DFT results

When a K-for-Si substitution (K_Si) in alpha-silicon nitride (Wyckoff position 6c, coordinated by 4 N at an average distance of 1.74 Å) is calculated with r2SCAN with HSE06 band edges, the zero-phonon line for hole capture in charge state -2 is 3.14 eV, the Franck–Condon shift for hole capture at charge -2 is 1.97 eV, the ⟨ħω⟩ (h⁺ capture, initial q = -2) is 26 meV, the HR factor S, lower limit (h⁺ capture, charge state -2) is 77.4, the classical barrier for nonradiative hole capture in charge state -2 is 0.17 eV and the PL band width W(300 K) for hole capture by the -2 state is 0.78 eV. We ran ωB97M-V//ωB97X-D3(BJ) on the gas-phase dissociative electron attachment e⁻ + Ge(O)Me → GeMe⁻ + O (remark: not checked against measurements) and found that its thermodynamic threshold energy at 0 K is 3.82 eV.